DFT results

* Ga-Zn-O in the amorphous phase (Ga:Zn at. ratio 1:5), Zn atom (bonded to 4 O; 3.85 Å from the defect) (the lower in shift of 2 such) at an O vacancy (charge 0; the missing O was bonded to 4 Zn; nearest metals Zn at 1.3 Å, Zn at 1.7 Å, Zn at 1.8 Å, Zn at 2.9 Å and Zn at 3.5 Å): r2SCAN meta-GGA (remark: not checked against measurements; a learned potential made the glass; with the core hole its sign may differ) Zn 1s binding energy shift without final-state effects, relative to the Zn average in the defect-free film -0.15 eV, Zn 1s binding energy shift without final-state effects, relative to the same atom in the absence of the defect 0.01 eV
* In-Zn-O in the amorphous phase (In:Zn at. ratio 1:2), Zn atom (neighbours O at 1.95, 1.96 and 2.03 Å; H at 1.60 Å; nearest metal Zn at 2.69 Å; 1.6 Å from the defect) at interstitial H (charge -1; as H on metal; nearest metals Zn at 1.6 Å, In at 1.8 Å, Zn at 2.4 Å, Zn at 2.9 Å and Zn at 3.1 Å): r2SCAN meta-GGA (remark: not checked against measurements; a learned potential made the glass; usually not the lowest form at this charge; without the cell's charged background, about 0.2 eV higher per unit of positive charge; with the core hole its sign may differ) Zn 1s binding energy shift without final-state effects, relative to the Zn average in the defect-free film 0.47 eV, Zn 1s binding energy shift without final-state effects, relative to the same atom in the absence of the defect -0.28 eV
* amorphous In-Zn oxide (In:Zn = 1:3), Zn atom (bonded to 4 O; 2.36 Å from the defect) at interstitial H (charge +1; as a hydroxyl; nearest metals Zn at 2.4 Å, Zn at 2.5 Å, In at 2.6 Å, In at 2.9 Å and Zn at 2.9 Å): r2SCAN meta-GGA (remark: not checked against measurements; a learned potential made the glass; includes a lasting rearrangement of the glass; without the cell's charged background, about 0.2 eV higher per unit of positive charge; with the core hole its sign may differ) Zn 1s binding energy shift without final-state effects, relative to the Zn average in the defect-free film 0.01 eV, Zn 1s binding energy shift without final-state effects, relative to the same atom in the absence of the defect 0.21 eV
* Ga-Zn-O in the amorphous phase (Ga:Zn at. ratio 1:2), Zn atom (bonded to 4 O; to 5 O without the defect; 2.28 Å from the defect) at an O vacancy (charge +2; the missing O was bonded to 1 Ga and 3 Zn; nearest metals Zn at 2.1 Å, Zn at 2.3 Å, Zn at 2.5 Å, Ga at 3.1 Å and Zn at 3.3 Å): r2SCAN meta-GGA (remark: not checked against measurements; a learned potential made the glass; includes a lasting rearrangement of the glass; without the cell's charged background, about 0.2 eV higher per unit of positive charge; with the core hole its sign may differ) Zn 1s binding energy shift without final-state effects, relative to the Zn average in the defect-free film 0.10 eV, Zn 1s binding energy shift without final-state effects, relative to the same atom in the absence of the defect 0.27 eV
* a-In–Ga–Zn–O with cation ratio In:Ga:Zn = 1:3:6, Zn atom (neighbours O at 1.86, 1.95, 1.96 and 2.25 Å; nearest metal Ga at 2.75 Å), defect-free, quenched sample 8: r2SCAN meta-GGA (remark: not checked against measurements; a learned potential made the glass) Zn 1s binding energy shift without final-state effects, relative to the Zn average in the defect-free film -0.22 eV
* amorphous In-Zn oxide (In:Zn = 1:5), Zn atom (bonded to 4 O; 3.89 Å from the defect) at interstitial H (charge -1; as H on metal; nearest metals Zn at 1.7 Å, Zn at 1.7 Å, Zn at 1.7 Å, Zn at 3.3 Å and Zn at 3.4 Å): r2SCAN meta-GGA (remark: not checked against measurements; a learned potential made the glass; usually not the lowest form at this charge; without the cell's charged background, about 0.2 eV higher per unit of positive charge; with the core hole its sign may differ) Zn 1s binding energy shift without final-state effects, relative to the Zn average in the defect-free film 0.30 eV, Zn 1s binding energy shift without final-state effects, relative to the same atom in the absence of the defect -0.06 eV
* melt-quenched amorphous InGaZnO4 (quench rate 3 K/ps), Zn atom (bonded to 4 O; 3.30 Å from the defect) at an O vacancy holding two H (charge 0; as two H on metals; the missing O was bonded to 2 In and 2 Zn; nearest metals In at 2.0 Å, Zn at 2.0 Å, Zn at 2.2 Å, In at 2.7 Å and Ga at 3.3 Å): r2SCAN meta-GGA (remark: not checked against measurements; a learned potential made the glass; with the core hole its sign may differ) Zn 1s binding energy shift without final-state effects, relative to the Zn average in the defect-free film -0.09 eV, Zn 1s binding energy shift without final-state effects, relative to the same atom in the absence of the defect -0.03 eV
* Ga-Zn-O in the amorphous phase (Ga:Zn at. ratio 2:1), Zn atom (bonded to 4 O; 3.73 Å from the defect) at interstitial H (charge -1; as H on metal; nearest metals Ga at 1.6 Å, Ga at 2.7 Å, Zn at 2.8 Å, Zn at 3.0 Å and Ga at 3.0 Å): r2SCAN meta-GGA (remark: not checked against measurements; a learned potential made the glass; usually not the lowest form at this charge; includes a lasting rearrangement of the glass; without the cell's charged background, about 0.2 eV higher per unit of positive charge; with the core hole its sign may differ) Zn 1s binding energy shift without final-state effects, relative to the Zn average in the defect-free film -0.20 eV, Zn 1s binding energy shift without final-state effects, relative to the same atom in the absence of the defect -0.02 eV